Crystal; Symmetry; System; Method; Remark; Result
a layer of atomic H on the Si-terminated C49-TiSi2(021) surface; -; axes a < c < b, 9.8 H atoms/nm²; RPBE on rescaled rev-vdW-DF2 geometries; "the same calculation in rev-vdW-DF2 missed its lab check on pure metals; the real surface would probably be partly covered by its own adatoms"; mean adsorption energy per H atom (H taken from gaseous ½ H2, negative if exothermic) -0.11 eV
As vacancy near the pseudomorphic In0.5Al0.5As/In0.5Ga0.5As(001) interface; -; In0.5Al0.5As side of interface 1, d = 2.2 Å, NN = 2 Al + 2 In; HSE06; "one site in one model; the defect moves or rebonds away from this site; includes a wider rearrangement of the stack; not converged with the cell's size; this method missed its lab check"; effective correlation energy U (charge -2) -0.20 eV
amorphous In-Zn oxide (In:Zn = 1:1); -; "In atom (bonded to 6 O; 2.59 Å from the defect) at interstitial H (charge +1; as a hydroxyl; nearest metals In at 2.6 Å, In at 2.6 Å, In at 2.8 Å, Zn at 2.9 Å and Zn at 3.1 Å)"; LAK on r²SCAN geometries; "such values missed their lab check, which had only other elements; a learned potential made the glass"; quadrupole coupling C_Q of ¹¹⁵In 129 MHz
non-crystalline In-Ga oxide of metal composition In:Ga = 1:2; -; "O atom (neighbours Ga at 2.04 Å (which has 5 O), In at 2.14 Å (5 O), In at 2.26 Å (6 O), In at 2.26 Å (5 O); 2.24 Å from the defect) at an O vacancy (charge +2; the missing O was bonded to 3 In and 1 Ga; nearest metals In at 2.3 Å, In at 2.3 Å, Ga at 2.5 Å, In at 2.9 Å and Ga at 3.6 Å)"; r²SCAN with half a core hole; "such values missed their lab check; a learned potential made the glass; includes a lasting rearrangement of the glass"; "shift of the onset of the O K-edge absorption (relative to the same atom without the defect) -0.02 eV; shift of the centroid of the O K-edge absorption (relative to the same atom without the defect) -0.69 eV"
cubic scandium oxide; Ia-3; tantalum-on-scandium substitution (Ta_Sc), at the 24d position, 6 × O at ⟨d⟩ = 2.12 Å; HSE06; a charge may not be stable; emission width at 300 K (hole capture at charge +1) 0.71 eV
wurtzite AlN; P63mc; Os on Al's site, charge -1, spin 1, about C3v symmetry, nucleus: Al with 4 N at 1.82 to 1.90 Å, 3.14 Å from the atom with the most spin, mean of 6 alike; DD-PBE0 on HSE06 geometries; -; "quadrupole coupling eQVzz/h of ²⁷Al -5.47 MHz; net spin on the atom (in its Voronoi cell) 0.028 electrons"
hydroxylated wurtzite ZnO(0001), with 5.6 bridging OH per nm²; -; ordered monolayer of the aminosilane C8H21NSi (O-H* + R-SiMe2(NMe2) → O-SiMe2R* + HNMe2, R = butyl), Γ = 2.77 molecules nm⁻², 1/cell; optB88-vdW on rev-vdW-DF2 geometries; "this kind of calculation missed its lab check; the polar slab has an unscreened field; such changes were mostly too negative"; change in work function on coating (the step in the vacuum level, with no band bending) 0.79 eV
fluorite calcium fluoride; -; silver at an interstitial site (Ag_i); DD-RSH-CAM; this charge state isn't settled; "distance from the Ag atom to its nearest neighbour, F (charge +3) 2.03 Å; distance from the Ag atom to its nearest neighbour, F (charge +2) 2.03 Å; distance from the Ag atom to its nearest neighbour, F (charge +1) 2.37 Å"
amorphous In-Ga-Zn oxide (In:Ga:Zn = 1:2:1); -; "O atom (bonded to 2 In, 1 Ga and 1 Zn; 2.66 Å from the defect) at an O vacancy (charge +2; the missing O was bonded to 1 In and 2 Ga; nearest metals In at 2.4 Å, Ga at 2.4 Å, Zn at 2.7 Å, Zn at 2.8 Å and Zn at 3.0 Å)"; HSE06 on r²SCAN geometries; "such values missed their lab check; a learned potential made the glass"; quadrupole coupling C_Q of ¹⁷O 2.68 MHz
β-Ga2O3; C2/m; Pd on Ga's site, charge 0, spin 1/2, on the Ga site with 6 O at a mean 2.00 Å, about C1 symmetry, nucleus: O with 2 Ga at 1.81 to 1.89 Å and 1 Pd at 2.17 Å, 2.17 Å from the atom with the most spin; r²SCAN on HSE06 geometries; -; "quadrupole coupling eQVzz/h of ¹⁷O 4.87 MHz; net spin on the atom (in its Voronoi cell) 0.162 electrons"
aqueous cleavage of the In-O bond of [In(OH)3-OSi(OH)3]⁻ (a cluster model of a silicate of In) by HF with H3O⁺; -; 3 extra explicit H2O, [preassociated etchant] = 1 M, via initial coordination of the entering group to the metal; ωB97M-V/C-PCM//B3LYP-D4; "this method missed its lab check; includes the metal's uptake of water; the metal may hold too few waters; forms with a further bridge, which can be much lower, were left out"; Gibbs energy of the product complex relative to the separated reactants (25 °C) -120.7 kJ/mol
rhombohedral LaAlO3; R-3c; vacancy of La, net spin 4 μB at charge +1 and 3 μB at charge 0; DD-r²SCAN; "the spin is unsure; such values missed their lab check"; "vertical emission energy if radiative (electron capture at charge +1) 4.33 eV; vertical photoionization energy (hole release from charge +1) 1.92 eV"
amorphous phase of In-Ga-Zn-O with 2:1:3 cation stoichiometry; -; "O atom (bonded to 2 In and 2 Zn; 3.07 Å from the defect) at interstitial H (charge -1; as a hydroxyl; nearest metals In at 2.5 Å, In at 2.5 Å, Zn at 2.9 Å, In at 2.9 Å and Zn at 3.0 Å)"; r²SCAN; "such values missed their lab check; a learned potential made the glass; metals trap two of the electrons, and in HSE06 such forms are almost never as stable as charge +1; includes a lasting rearrangement of the glass"; "quadrupole coupling C_Q of ¹⁷O -2.55 MHz; field-gradient asymmetry η 0.16"
the transition state in the aqueous cleavage of the Si-Si bond of SiH2(OH)-SiH3 (a cluster model of silicon) by water (helped by H3PO4); -; "3 further explicit waters, etchant at 1 mol/L, direct path with no adduct; at this point: Si-O forms, Si-Si breaks and 3 H transfers"; B3LYP-D4/C-PCM; -; "Si-Si distance (bond to the leaving group) 3.091 Å; magnitude of the imaginary frequency 114 cm-1; Si-O distance (forming bond) 1.695 Å; angle between the forming bond and the bond to the leaving group 178 degrees"
bare Cu(110); -; ordered monolayer of the carboxylic acid C13H26O2 (R-COOH → RCOO* + ½ H2, R = dodecyl), 5.58 molecules per nm², 1 per cell; r²SCAN+rVV10 on rev-vdW-DF2 geometries; not checked against measurements; work function of the uncoated surface 4.55 eV
F on O's site in amorphous In-Ga-Zn oxide (In:Ga:Zn = 1:4:1); -; -; r²SCAN; "a learned potential made the glass; not checked against measurements; some of the neutral vacancies are shallow in r2SCAN, and may ionise in a larger cell"; standard deviation over sites of the Fermi level, counted upwards from the conduction band minimum, at which the ion takes two electrons and parts into a neutral O vacancy and a distant ion (charge +1) 0.26 eV